{"compound": "Pd4AuSb", "space_group": "#12", "method": "r²SCAN", "K0 [GPa]": 163}
{"compound": "Ba3Pt2Ga9", "space_group": "#71", "method": "r²SCAN", "number of electrons in occupied 5p states per Ba atom": 5.9, "DOS-weighted average of E − EF over occupied Ba 5p states [eV]": -13.86, "number of electrons in occupied 5d states per Pt atom": 9.0, "DOS-weighted average of E − EF over occupied Pt 5d states [eV]": -3.64, "number of electrons in occupied 4s states per Ga atom": 1.2, "DOS-weighted average of E − EF over occupied Ga 4s states [eV]": -6.31}
{"compound": "potassium hexafluoroarsenate(V) (KAsF6)", "space_group": "#148", "method": "r²SCAN", "VB1–VB2 splitting [eV]": 0.06}
{"compound": "NpOs2Si2", "space_group": "#139", "method": "r²SCAN", "mass density [g/cm^3]": 13.2}
{"compound": "NiPtTeO6", "space_group": "#102", "method": "r²SCAN+U", "closest Te–O contact distance [angstrom]": 1.94, "closest Pt–O contact distance [angstrom]": 2.00, "closest Ni–O contact distance [angstrom]": 2.01}
{"compound": "TiNbSn", "space_group": "#63", "method": "r²SCAN", "magnetic moment per atom [Bohr magnetons per atom]": 0.00}
{"compound": "K2LiNp3S8", "space_group": "#1", "method": "r²SCAN+rVV10", "mean K Bader volume [Å3]": 22.8, "mean Li Bader volume [Å3]": 4.2, "mean Np Bader volume [Å3]": 18.9, "mean S Bader volume [Å3]": 34.4}
{"compound": "BaIn6Sn2", "space_group": "#123", "method": "r²SCAN", "ħω_p [eV]": 4.82, "root mean square (RMS) electron velocity on the Fermi surface [×10⁵ m/s]": 7.45, "product of resistivity and mean free path [×10⁻¹⁶ Ω m²]": 16.9, "plasma frequency along the direction where it is lowest [eV]": 4.50, "highest plasma frequency ωp in any direction [eV]": 4.98, "product of bulk resistivity and mean free path (ρ0λ) along the optimal axis [×10⁻¹⁶ Ω m²]": 15.9}
{"compound": "Mg14AlSn", "space_group": "#38", "method": "r²SCAN", "atomic volume [Å3/atom]": 22.1}
{"compound": "Sc5SeS4", "space_group": "#71", "method": "r²SCAN", "CIE 1976 lightness": 83, "colour parameter a*": -6, "CIELAB b*": 46, "metric chroma C*ab": 46}
{"compound": "LaMgCu4Al2", "space_group": "#166", "method": "r²SCAN", "Fermi-level density of states [per eV per atom]": 0.67}
{"compound": "Co6AlSi", "space_group": "#123", "method": "r²SCAN", "real part of the dielectric function at 633 nm": -6.7, "imaginary part of the dielectric function at 633 nm": 30}
{"compound": "CaY2S4", "space_group": "Pnma", "method": "r²SCAN", "VB1–VB2 splitting [eV]": 0.10}
{"compound": "Zr2Pd3Au", "space_group": "P4mm", "method": "r²SCAN", "average Zr Bader charge [e]": 1.77, "average Pd Bader charge [e]": -0.86, "average Au Bader charge [e]": -0.96}
{"compound": "TbBe13", "space_group": "#226", "method": "r²SCAN", "volume-specific absorption cross-section σ_abs/V of a small sphere in H₂O (400–700 nm) [μm²/μm³]": 15, "volume-specific absorption cross-section σ_abs/V of a small sphere in H₂O (700–1350 nm) [μm²/μm³]": 8.3}
{"compound": "NiV(BO3)2", "space_group": "#2", "method": "r²SCAN+U", "atomic volume [Å3/atom]": 8.8}